| Compound | Case | Theory | Remark | Result |
|---|---|---|---|---|
| amorphous SiO₂ with 4.1 OH/nm² | pinacolborane adsorbed, slab cell with a surface area of 1.45 nm² | transition-state theory on rev-vdW-DF2//r2SCAN+rVV10 | not checked against measurements; one patch of a glass that a learned potential made; the slab has a lower form | activation energy for molecular desorption from the Arrhenius equation at 250 °C 0.88 eV; 150 °C rate constant for desorption as the intact molecule, as log10(k/s⁻¹) 6.8; 250 °C rate constant for desorption as the intact molecule, as log10(k/s⁻¹) 8.9; 350 °C rate constant for desorption as the intact molecule, as log10(k/s⁻¹) 10.2; 450 °C rate constant for desorption as the intact molecule, as log10(k/s⁻¹) 11.2 |
| a-Si₃N₄ with 4.3 NH₂/nm² and 4.3 NH/nm² | Mo(CO)6 adsorbed on a full inhibitor layer of acetylacetone (enol) (bound by Hacac + NH2* → C5H7O2* + NH3; 3.4 per nm²), slab cell with a surface area of 1.16 nm² | transition-state theory on ωB97M-V//r2SCAN+rVV10 | not checked against measurements; one patch of a glass that a learned potential made; the slab has a lower form; with estimated vibrations | activation energy for molecular desorption from the Arrhenius equation at 250 °C 0.42 eV; 150 °C rate constant for desorption as the intact molecule, as log10(k/s⁻¹) 11.4; 250 °C rate constant for desorption as the intact molecule, as log10(k/s⁻¹) 12.4; 350 °C rate constant for desorption as the intact molecule, as log10(k/s⁻¹) 13.0 |